- the reaction cyclo[CCCHCHCH]* → CCHCHCHC* on Al/Ir-terminated IrAl(110): RPBE//rev-vdW-DF2 (remark: the barrier may be too low, as DFT didn't follow the whole path) activation energy (E$_{a}$) relative to the adsorbed reactant state 0.87 eV
- gaseous NbCl5, name: niobium pentachloride: PBE0-D3(BJ)//ωB97X-D3(BJ) (remark: not checked against measurements) IE_v 10.88 eV, adiabatic ionization potential 10.04 eV, vertical EA 2.85 eV, adiabatic electron affinity E$_{ea}$ 3.15 eV, vertical electron detachment energy of the anion 3.36 eV
- the gas-phase dissociative electron attachment e⁻ + SiI2 → SiI⁻ + I: PBE0-D3(BJ)//ωB97X-D3(BJ) (remark: not checked against measurements) thermodynamic threshold energy at 0 K 1.31 eV
- amorphous In-Ga-Zn oxide (In:Ga:Zn = 2:1:2), O atom (bonded to 1 In, 1 Ga and 2 Zn at 1.85 to 2.20 Å), defect-free, quenched sample 4: r2SCAN with semicore states (remark: such values missed their lab check; a learned potential made the glass) ¹⁷O C_Q -2.29 MHz
- amorphous oxide with a metal composition of In:Ga:Zn = 3:1:2, O atom (neighbours Ga at 1.85 Å (which has 4 O), Zn at 2.04 Å (4 O), In at 2.19 Å (6 O)), defect-free, quenched sample 1, 1 eV broadening, energy scale calibrated to ZnO's measured peak: r2SCAN with a full core hole (remark: not checked against measurements; a learned potential made the glass) oxygen K-edge photoabsorption cross section at peak 1 of 2 1.02 Mb, O K-edge absorption cross section at the 2nd of 2 peaks 0.38 Mb
- neutral N atom interacting with a neutral Ge atom in vacuum, lowest electronic state found, relative to the separate atoms: scalar-relativistic MP2 (remark: not checked against measurements) V(r = 0.9 Å) 54.09 eV, V(r = 1 Å) 30.88 eV, V(r = 1.1 Å) 16.20 eV, V(r = 1.2 Å) 7.164 eV, V(r = 1.3 Å) 1.795 eV, V(r = 1.4 Å) -1.196 eV
- polar Pca2₁ HfO$_{2}$ with cation-site fractions of 3.12% In and 3.12% Nb, stress-free, one quasi-random Hf30InNbO64 cell, uniform polarization reversal through the tetragonal structure: HSE06 on r2SCAN+rVV10 geometries computed E$_{gap}$ (at the transition state) 4.93 eV
- bare TiN(100) vs. amorphous SiO$_{2}$ (4.1 OH nm⁻²), initial uptake of MoCl5 after the inhibitor butanal (100 Pa; a layer with a one-molecule gap in each cell wherever it stays), precursor at 10 Pa: transition-state theory on r2SCAN+rVV10 (no better than guessing on published processes) (remark: this method missed its lab check on sticking probabilities; first steps on ideal surfaces, not a film's selectivity; one patch of a glass that a learned potential made; the slab has a lower form; this approach missed its lab check on selectivity; uptake on SiO2 may be too low; uptake on TiN(100) may be too high) lg of the uptake rate on TiN(100) relative to that on SiO$_{2}$, at 250 °C 1.0, lg of the uptake rate on TiN(100) relative to that on SiO$_{2}$, at 400 °C 1.8, lg of the uptake rate on TiN(100) relative to that on SiO$_{2}$, at 550 °C 2.1